Calculated properties

When GaSb/Hg0.1875Cd0.625Mg0.1875S0.3125Se0.6875, strained to GaSb (110) is calculated with HSE06 + SOC (remark: this method failed a lab check: barrier for electrons), the electron barrier from the first layer into the second is -0.666 eV.
When tetragonal Sr2TiO4(001) with a cubic NaCl(100) overlayer is calculated with r²SCAN+rVV10 with HSE06 band edges, the valence offset (film less substrate) is -1.38 eV and the conduction offset (film less substrate) is 1.77 eV.
When P42/mnm MoO2(100) on Pmn21 Cu2MgSiS4(010) is calculated with r²SCAN+rVV10 with HSE06 band edges (remark: this method failed a lab check: a barrier's change between two metals on one substrate), the electron barrier is 2.24 eV and the hole barrier is 0.863 eV.
In the lab, the interface of SiC with ZnO shows a conduction band offset of 1.5 eV (in size, film, on 4H-SiC, type-II). In the lab, the interface of SiC with ZnO (wurtzite) shows a valence band offset of 1.38 eV (in size, film, on 6H-SiC, type-II, XPS). When SiC(110) [F-43m] with a hexagonal ZnO(10-10) overlayer, coincidence cell 3 is calculated with r²SCAN+rVV10 with HSE06 band edges, the valence offset (film less substrate) is -1.71 eV and the conduction offset (film less substrate) is -1.41 eV.
We ran r²SCAN+rVV10 with HSE06 band edges on Fm-3m Pt(100) on P4/nmm Bi2OS2(001) (remark: this method failed a lab check: a barrier's change between two metals on one substrate) and found that its hole barrier is 1.13 eV.
Measurements on Pt on TiO2 (rutile) find a Schottky barrier for electrons of 0.5 eV (n-type, in air). When a face-centered cubic Pt(111)/TiO2(101) [P42/mnm] Schottky contact, coincidence cell 2 is calculated with r²SCAN+rVV10 with HSE06 band edges (remark: this method failed a lab check: a barrier's change between two metals on one substrate), the electron barrier is 1.07 eV and the hole barrier is 2.30 eV.
We ran r²SCAN+rVV10 with HSE06 band edges on P63/m PrBr3(11-20) on I-4 BAsO4(100) (remark: 4f levels left out) and found that its valence offset (film less substrate) is 3.71 eV and its conduction offset (film less substrate) is 1.27 eV.
When Fm-3m ThSe(100) on Ia-3 Dy2O3(110) is calculated with r²SCAN+rVV10 with HSE06 band edges (remark: this method failed a lab check: a barrier's change between two metals on one substrate; 4f levels left out), the electron barrier is 0.946 eV and the hole barrier is 4.55 eV.
When F-43m GaSb(110) on I-42d CuInTe2(110) is calculated with r²SCAN+rVV10 with HSE06 band edges, the valence offset (film less substrate) is 0.360 eV and the conduction offset (film less substrate) is 0.143 eV.
We ran r²SCAN+rVV10 with HSE06 band edges on Mo0.5W0.5Te2 on MoTe2 (remark: this method failed a lab check: barrier for holes) and found that its hole barrier from the lower sheet into the upper is -0.186 eV.
When the titanium gallium germanide Ti2GaGe3 (C222) is calculated with DFT-r2SCAN, the calculated band gap is 0.00 eV.
When MnAl2Si (P63/mmc) is calculated with DFT-r2SCAN, the strain at the best simple match to Co(0001) that keeps its symmetry is 7.4 %.
When rhombohedral LiCoO2(10-14) on a cubic Si(111) substrate, coincidence cell 4 is calculated with r²SCAN+rVV10, the shortest distance across is 1.73 Å.
We ran r²SCAN+rVV10 on a film of Ta(110) on TiO2(101) (rutile type) and found that its spacing is 1.43 Å.
When Fddd TiSi2(010) on I4/mmm Nd2O2Te(102) is calculated with r²SCAN+rVV10 with HSE06 band edges (remark: this method failed a lab check: a barrier's change between two metals on one substrate; 4f levels left out), the electron barrier is 0.754 eV and the hole barrier is 1.42 eV.
When monolayer MoSe2 on Sc(10-10) is calculated with r²SCAN+rVV10 (remark: the sheet didn't stay whole), the unrelaxed work of separation is 3.74 J/m², the spacing is 1.64 Å, the work function of the contact is 3.67 eV and the change of vacuum level on adding the sheet is 1.06 eV.
We ran r²SCAN+rVV10 with HSE06 band edges on I-42d AgGaSe2(101) on I4/mmm Ba2ZnN2(110) and found that its valence offset (film less substrate) is -0.0225 eV and its conduction offset (film less substrate) is 0.182 eV.
When hexagonal InN(10-10) on a tetragonal MgF2(101) substrate is calculated with r²SCAN+rVV10, the work of separation is 0.676 J/m², the shortest distance across is 2.16 Å and the interface dipole is -0.345 eV.
We ran r²SCAN+rVV10 on Ibam Ba2ZnBi2(010) on R-3 MgPdF6(01-12) and found that its work of separation is 3.05 J/m², its shortest distance across is 2.13 Å and its interface dipole is -4.41 eV.
We ran DD-r²SCANH with spin-orbit coupling on CaI2 (P-3m1) and found that its excess of the least direct gap over the band gap by DD-r2SCANH is 0.72 eV.
When GaAs/AlP, strained to GaAs0.5P0.5 (001) is calculated with HSE06 + SOC, the electron barrier from the first layer into the second is -0.468 eV, the hole barrier from the first layer into the second is 1.16 eV, the calculated first layer's gap is 1.41 eV and the calculated second layer's gap is 2.10 eV.
When tetragonal CuMnAs(001) on a rock-salt NiO(100) substrate is calculated with r²SCAN+rVV10 (remark: this method failed a lab check: work of separation), the work of separation is 1.68 J/m².
When a (111) slab of zirconium copper silicide ZrCuSi2 (P4/nmm) is calculated with DFT-r2SCAN, the work function is 4.40 eV.
When tetragonal Zr9S2(110) on a face-centered cubic Al(110) substrate is calculated with r²SCAN+rVV10, the work of separation is 3.52 J/m², the shortest distance across is 2.68 Å and the contact potential is -0.656 eV.